Simulation summary

crystal, symmetry, case, functional, remark, defect formation energy [eV]
MgZr3Ti2, P4/mmm, "neutral point defect V_Mg, 24-atom cell, from the pure elements", DFT-r2SCAN, -, 1.88
HfNbTi2O8, C222, "neutral point defect V_O (next to 1 Hf, 1 Nb and 1 Ti), 36-atom cell, from the pure elements", MACE-MPA-0 (machine-learned potential), -, 5.93
Ga4Al2N5P, Cm, "neutral point defect V_Ga (site 3 of 4), 36-atom cell, from the pure elements", DFT (LDA), doubtful: it includes the strain energy of another functional's geometry, 4.68
ordered Ga0.875Al0.125As0.125Sb0.875, R3m, "neutral point defect Al_Ga (site 2 of 7), 48-atom cell, from the pure elements", DFT-PBEsol, -, 0.03
Zr2Ta2WC5, C2/m, "neutral Zr vacancy, 30-atom cell, from the pure elements", DFT-r2SCAN, -, 5.43
La7Ir3, P63mc, "neutral point defect H_i, 40-atom cell, La-rich", DFT-HSE06, doubtful: it includes the strain energy of another functional's geometry, -0.81
Ge11Si, C2, "neutral point defect V_Si, 48-atom cell, Si-rich", DFT-PBEsol, doubtful, 1.93
ZrAgZn2, P4/mmm, "neutral Zn-on-Zr antisite, 32-atom cell, from the pure elements", DFT-r2SCAN, -, 0.71
Ag12In3Sn, Fmmm, "neutral point defect Ag_In (site 1 of 2), 32-atom cell, from the pure elements", r2SCAN+D3(BJ), doubtful: it includes the strain energy of another functional's geometry, 0.18
Nb2CN, P-6m2, "neutral point defect V_Nb (next to 6 N), 32-atom cell, from the pure elements", DFT-HSE06, doubtful: it includes the strain energy of another functional's geometry, 3.66
NaSeAsS, Cc, "neutral point defect O_i, 32-atom cell, from the pure elements", DFT-HSE06, -, -0.58
Ba3Fe2BiO9, P-3m1, "neutral Fe vacancy, 30-atom cell, from the pure elements", r2SCAN+rVV10, doubtful: it includes the strain energy of another functional's geometry, 6.17